DFT results

Within PBEsol ΔSCF on r2SCAN+rVV10 geometries, a Hf atom (in C11H24HfN3, which has no bond to the surface; bonded to 3 N and 5 C) of reacted HfCp(NMe2)3 (turned into C11H24HfN3 (with H from the slab, with no bond to the surface)) on Ru(0001) with 1 ML of H in fcc sites (coverage 0.99 per nm²) (remark: not checked against measurements; other products may be lower; the hole is probably overscreened in this small cell; a charge-transfer final state, so the main line may lie higher; less sure for a transition metal in a compound) is found to have a core-level Hf 4f7/2 binding-energy shift (relative to Hf bonded to 3 N and 5 C in gaseous HfCp(NMe2)3, after adding the adsorbate-free surface's work function) of 1.09 eV.
Within HSE06, vacancy-compensated Er-doped Pca2₁ Hf0.5Zr0.5O2, Er on 18.8% of cation sites and vacancies on 4.69% of O sites (stress-free, one quasi-random Hf13Zr13Er6O61 cell) (remark: not checked against measurements; the polar phase is strongly distorted; a more distorted form of the stress-free polar phase is lower) is found to have an average high-frequency dielectric constant ε∞ of 4.36.
Within r2SCAN + Landauer transport, the Σ11 (113)[1-10] symmetric tilt grain boundary in CsCl-type NiAl (remark: this method missed its lab check on pure metals' clean boundaries) is found to have a specific resistance (resistance × area) of 0.479 fΩ m², an average probability of electron reflection of 32.8 % and an area-normalised Landauer conductance, G/A of 0.6842 ×10¹⁵ S/m².
Within HSE06 on r2SCAN+rVV10 geometries, Al in place of Zr at the 180° domain wall on (100) in polar orthorhombic (Pca21) ZrO2 (with the tetragonal pattern reversed and the polar layers in register, charge -1, defect at (0, 0, 0) of the non-polar parent's cell, one defect per 51 Å² of wall) (remark: not checked against measurements; the wall slides freely from some places; the wall is held partway through a step, so it depends on the defects' spacing; uncorrected for its images' field, which can attract the wall) is found to have an Eb to the domain wall (positive if attractive) of 0.219 eV.
Within HISS, a Si dangling bond (backed by three N) with added H near the interface of SiO2 on Si3N4 (2.0 Å into the amorphous Si3N4 from interface 1) (remark: one site in one model; shallow levels aren't counted; a lower structure may be missing) is found to have a charge state stable throughout the band gap of amorphous Si3N4 of 0.00 e.
Al in Fm-3m (in compression along [111], other stresses relaxed) was studied in r2SCAN, where its deformation energy (0.8% compressive strain) equals 0.4 meV atom⁻¹, its deformation energy (2% compressive strain) equals 2.5 meV atom⁻¹, its deformation energy (4% compressive strain) equals 10.6 meV atom⁻¹, its deformation energy (6% compressive strain) equals 25.0 meV atom⁻¹, its deformation energy (8% compressive strain) equals 46.7 meV atom⁻¹ and its deformation energy (10% compressive strain) equals 75.9 meV atom⁻¹.
Cl_O in rutile GeO2 (charge +1, no free-carrier scattering, 1e20 defects/cm³, averaged over directions) was studied in HSE06 (partly with r2SCAN force constants) + T-matrix and Boltzmann transport (remark: the same calculation in r2SCAN missed its lab check on dopants that give free carriers; the defect's scattering is probably a little low; rough, as an atom is too loosely held to be harmonic), where its kL (T = 200 K) equals 67.0 W m⁻¹ K⁻¹, its kL (T = 400 K) equals 30.9 W m⁻¹ K⁻¹ and its kL (T = 600 K) equals 20.3 W m⁻¹ K⁻¹.
Within optB88-vdW on rev-vdW-DF2 geometries, an ordered monolayer of the thiol C11H24S (R-SH → RS* + ½ H2, R = undecyl) on clean Pt(111) single-crystal surface (remark: this kind of calculation missed its lab check) is found to have a most favourable monolayer density in terms of energy per molecule (of 3.75, 4.28 and 5) of 3.75 molecules/nm².
Within ωB97M-V//ωB97X-D3(BJ), gaseous OsOCl2 (name: dichlorooxoosmium) (remark: not checked against measurements; spin-contaminated) is found to have a first VDE of the corresponding monoanion of 2.68 eV.
LaPd3S4 in Pm-3n, no. 223 (r2SCAN structure) was studied in r2SCAN, where its ρλ at constant λ equals 28.6 ×10⁻¹⁶ Ω m².
A Zn atom (neighbours O at 1.92, 1.93 and 1.95 Å; nearest metal In at 2.92 Å; 2.06 Å from the defect) at an O vacancy (charge +1; the missing O was bonded to 1 In and 2 Zn; nearest metals In at 1.7 Å, Zn at 2.1 Å, Zn at 2.7 Å, In at 3.6 Å and In at 3.6 Å) in amorphous oxide of In and Zn in the atomic ratio 5:1 was studied in r2SCAN (remark: a learned potential made the glass; this form is never the stable one in HSE06), where its s-like net spin within the atom's PAW radius equals 0.008 electrons, its α minus β p-electron population in the atom's PAW sphere equals 0.026 electrons and its atomic d spin population ρd within the PAW radius equals 0.019 electrons.
Within r2SCAN, oxygen vacancy occupied by two hydrogen atoms in low-density amorphous InGaZnO4 (5.53 g/cm³) (mean over sites) (remark: a learned potential made the glass; not checked against measurements) is found to have a reaction energy per H for filling the vacancy from H2 gas (negative = favorable), charge state 0 when empty and 0 when filled, Fermi level at the CBM of 0.12 eV and a reaction energy per H for filling the vacancy from H2 gas (negative = favorable), charge state +2 when empty and 0 when filled, Fermi level at the CBM of 0.28 eV.